Computed values

At the ωB97X-D3(BJ) level, the gas-phase reaction Si(CH3)2(N(CH3)2)2 + Si(NH2)(OSiH3)3 → Si(CH3)2(NH2)(N(CH3)2) + Si(OSiH3)3(N(CH3)2) (second reactant: a molecular model of an amino group on oxide; surface modeled: silicon oxynitride) shows a d(Si–N) of the new bond in the first product of 1.73 Å, a Mayer bond index for the Si-N bond formed in the first product of 1.18, a first product's Hirshfeld charge on silicon of 0.43 e, a length of the new silicon–nitrogen bond in the second reaction product of 1.69 Å, a MBO of the newly formed Si–N bond in product 2 of 1.21 and a Hirshfeld (stockholder) charge on the reaction-centre Si of the second product of 0.57 e.
According to B3LYP-D4/C-PCM, the second TS in the Si-N bond-breaking reaction of the SiCN model cluster Si(OH)3-N(CH3)SiH3 with HF2⁻(aq) (3 further explicit waters, etchant at 1 mol/L, associative path; at this point: Si-N breaks) has a d(Si–N) for the bond to the leaving group of 2.383 Å and a modulus of the imaginary frequency ω_i of 155 cm-1.
According to B3LYP-D4/C-PCM, TS1 for aqueous OH⁻/N(CH3)4⁺ cleavage of the Si-N bond in the silicon nitride cluster Si(NHSiH3)2(NH2)-NHSiH3 (3 further explicit waters, etchant at 1 mol/L, its parts already together, associative path; at this point: Si-O forms) has a d(Si–N) for the bond to the leaving group of 1.729 Å, a modulus of the imaginary frequency ω_i of 115 cm-1, a Si-O distance (forming bond) of 2.582 Å and an angle between the incoming and leaving groups at the reaction center of 80 deg.
At the B3LYP-D4/C-PCM level, the third intermediate in the aqueous cleavage of the Si-N bond of Si(NH2)2(OH)-N(SiH3)2 (a cluster model of silicon nitride) by HF2⁻ with NH4⁺ (3 further explicit waters, etchant at 1 mol/L, its parts already together, associative path; at this point: adduct) shows a d(Si–N) for the bond to the leaving group of 1.816 Å.
According to B3LYP-D4/C-PCM, the second intermediate in the aqueous cleavage of the Si-N bond of SiF3-NHSiH3 (a cluster model of silicon nitride) by H3PO4 (2 further explicit waters, etchant at 1 mol/L, associative path; at this point: adduct) has a d(Si–N) for the bond to the leaving group of 1.944 Å, a new Si–O bond length of 1.655 Å and an angle of the new bond relative to the bond to the leaving group of 88 deg.
At the B3LYP-D4/C-PCM level, the first transition state in the aqueous cleavage of the Si-N bond of Si(NHSiH3)(OH)2-NHSiH3 (a cluster model of silicon nitride) by F⁻ with NH4⁺ (3 further explicit waters, etchant at 1 mol/L, its parts already together, associative path; at this point: Si-F forms) shows a d(Si–N) for the bond to the leaving group of 1.718 Å, a modulus of the imaginary frequency ω_i of 110 cm-1, a Si-F distance (forming bond) of 2.278 Å and an angle between the incoming and leaving groups at the reaction center of 83 deg.
According to B3LYP-D4/C-PCM, the silicon nitride cluster model SiF3-NHSi(NH2)3 in the second intermediate state of its Si–N bond-breaking reaction with aqueous OH⁻ (3 further explicit waters, etchant at 1 mol/L, associative path; at this point: adduct) has a d(Si–N) for the bond to the leaving group of 2.002 Å, a new Si–O bond length of 1.622 Å and an angle of the new bond relative to the bond to the leaving group of 92 deg.
According to B3LYP-D4/C-PCM, the eighth intermediate in the aqueous cleavage of the Si-N bond of Si(NH2)3-N(SiH3)2 (a cluster model of silicon nitride) by HF with H3PO4 (3 further explicit waters, etchant at 1 mol/L, its parts already together, associative path; at this point: adduct) has a d(Si–N) for the bond to the leaving group of 1.808 Å.
At the B3LYP-D4/C-PCM level, the fourth transition state in the aqueous cleavage of the Si-N bond of Si(OH)F2-NHSiH3 (a cluster model of silicon nitride) by HF2⁻ with NH4⁺ (3 further explicit waters, etchant at 1 mol/L, its parts already together, associative path; at this point: Si-N breaks and H transfer) shows a d(Si–N) for the bond to the leaving group of 2.908 Å and a modulus of the imaginary frequency ω_i of 82 cm-1.
According to B3LYP-D4/C-PCM, TS1 for aqueous HF2⁻/NH4⁺ cleavage of the Si-N bond in the silicon nitride cluster Si(NH2)2(OH)-N(SiH3)2 (3 further explicit waters, etchant at 1 mol/L, its parts already together, associative path; at this point: Si-F forms) has a d(Si–N) for the bond to the leaving group of 1.719 Å, a modulus of the imaginary frequency ω_i of 110 cm-1, a Si-F distance (forming bond) of 2.550 Å and an angle between the incoming and leaving groups at the reaction center of 87 deg.
According to B3LYP-D4/C-PCM, the second intermediate in the aqueous cleavage of the Si-N bond of Si(OSiH3)(NH2)2-NHSiH3 (a cluster model of silicon oxynitride) by OH⁻ with N(CH3)4⁺ (3 further explicit waters, etchant at 1 mol/L, its parts already together, associative path; at this point: adduct) has a d(Si–N) for the bond to the leaving group of 2.065 Å.
According to ωB97X-D3(BJ), an intermediate of the gas-phase ligand exchange Sc(Me-amd)Cp2 + Si2H6 → ScHCp2 + CH3NC(CH3)N(CH3)SiH2SiH3 (singlet, with both the old and the new bonds; Me-amd: N,N'-dimethylacetamidinate) has a separation of the silicon and nitrogen atoms between which the reaction forms a bond of 2.05 Å and a MBO(Si–N) for the bond formed during the reaction of 0.50.
According to B3LYP-D4/C-PCM, the first intermediate in the aqueous cleavage of the Si-N bond of Si(OSi(OH)3)(OH)2-NHSiH3 (a cluster model of nitride with silica on it) by F⁻ with NH4⁺ (3 further explicit waters, etchant at 1 mol/L, its parts already together, associative path; at this point: adduct) has a d(Si–N) for the bond to the leaving group of 1.733 Å, a new Si–F bond length of 1.752 Å and an angle of the new bond relative to the bond to the leaving group of 91 deg.
At the ωB97X-D3(BJ) level, the gas-phase ligand exchange Ru(Me-amd)2(CO)2 + SiH(CH3)3 → RuH(Me-amd)(CO)2 + Si(CH3)3(N(C(CH3)(NCH3))(CH3)) (Me-amd: N,N'-dimethylacetamidinate) shows a length of the new silicon–nitrogen bond in the second reaction product of 1.78 Å, a MBO of the newly formed Si–N bond in product 2 of 1.06 and a Hirshfeld atomic charge of Si in the second reaction product of 0.42 e.
According to B3LYP-D4/C-PCM, aqueous OH⁻ + SiF3-NHSi(CH3)3 (SiCN cluster model), fourth transition state of Si-N bond cleavage (3 further explicit waters, etchant at 1 mol/L, associative path; at this point: Si-N breaks) has a d(Si–N) for the bond to the leaving group of 2.625 Å and a modulus of the imaginary frequency ω_i of 72 cm-1.
According to ωB97X-D3(BJ), the reactant complex of the gas-phase ligand exchange Hf(N(CH3)2)4 + SiH2I2 → Hf(N(CH3)2)3I + SiH2IN(CH3)2 (singlet) has a separation of the silicon and nitrogen atoms between which the reaction forms a bond of 1.93 Å and a MBO(Si–N) for the bond formed during the reaction of 0.70.